First-principles data

amorphous Al<sub>2</sub>O<sub>3</sub> with 7.2 F atoms/nm², surface Al atom (bonded to F and 4 O, and to Cl of the adsorbate; 1.8 Å below the adsorbate-free surface's top heavy atom) beside intact adsorbed SiH2Cl2, coverage 0.90 per nm² / r²SCAN on r²SCAN+rVV10 geometries (remark: one small patch, and a learned potential made the glass; the surface is metastable, as it has a lower form) / Bader atomic charge q(Al) in the electronic ground state: 2.52 e / Al Bader charge (core-hole state, incl. hole charge): 2.92 e